First-principles data

wurtzite gallium(III) nitride, Fe-Li pair (Fe_Ga–Li_Ga), charge -2, spin 5/2, about Cs symmetry, nucleus: Fe with 4 N at 1.88 to 2.02 Å, part of the defect and with the most spin by DD-PBE0 on HSE06 geometries (remark: transition-metal guests' couplings missed their lab check; the orbital term is left out, and may be large) => A_iso(⁵⁷Fe) -13.2 MHz, ⁵⁷Fe dipolar hyperfine parameter A_dip (A∥ = A_iso + 2A_dip) -0.21 MHz